{"formula": "Al(CH3)Cl2* on Al/Cu-terminated θ-CuAl2(101)", "xc": "rev-vdW-DF2", "minimum adsorbate–surface Al–Cu distance [Å]": 2.38, "shortest bond from adsorbate Al to surface Al [Å]": 2.98, "minimum adsorbate–surface Cl–Al distance [Å]": 2.31, "intra-adsorbate Al–C bond length [Å]": 1.95, "intra-adsorbate C–H bond length [Å]": 1.10, "maximum Al-Cl bond length within the adsorbate [Å]": 2.42}